DFT results

Formula	Symmetry	System	Method	Remark	Isotropic ¹⁷⁷Hf hyperfine coupling a [MHz]	Axial ¹⁷⁷Hf hyperfine coupling b (A∥ = a + 2b) [MHz]
monoclinic HfO₂	No. 14	Tiᵢ defect, charge -1, spin 1/2, about C1 symmetry, nucleus: Hf with 7 O at 2.10 to 2.28 Å and 1 Ti at 2.58 Å, 2.58 Å from the atom with the most spin	DD-PBE0 on HSE06 geometries	hardly checked against measurements for such a metal; the orbital term is left out, and may be large; the isotropic part lacks core polarization	81.3	11.7